low-cristobalite SiO2(101) (single-silanol coverage: 4.9 nm⁻²), band of the Si-O stretch of OH bonded to Si (mixed with the motion of the slab's own bonds; bend of OH bonded to Si; the higher in wavenumber of 2 such; one mode per cell) at the reacting site after the step O-H* + SiPh(OMe)3 → O-SiPh(OMe)2* + MeOH, 1.6 nm² per periodic cell by r2SCAN+rVV10 (remark: not checked against measurements; the product may have lower forms) -> IR intensity per cell from the dynamic dipole normal to the surface 17 km/mol
clean Si(001)-(2×1) surface, band of the Si-Si stretch of SiH2 bonded to Cl and Si (mixed with the motion of the slab's own bonds; one mode per cell) at the reacting site after the step SiH3Cl(g) → SiH2Cl* + H* (at the two atoms of one dimer (bare Si and bare Si)), 2.4 nm² per periodic cell by DFT (PBEsol) (remark: not checked against measurements; the product may have lower forms; rough, from few k-points) -> sum of the two in-plane components of the infrared intensity per cell 2.5 km/mol